Calculated properties

r²SCAN predicts that Al-terminated C15 Al2Sc(111) with a flat, clean surface (cut with its top layer 1.64 Å above the next (Sc) layer, primitive surface cell) has a top interlayer relaxation Δd_12 (negative = contraction) of -10.5 %.
r²SCAN gives O in an interstitial position in Ti₅Si₃ (P6₃/mcm, No. 193) (most stable position, O coordination: 6 Ti, O source: O₂(g)) (remark: not checked against measurements) a dissolution energy neglecting zero-point vibrations of -5.71 eV and a zero-point-corrected energy of solution ΔE_sol of -5.69 eV.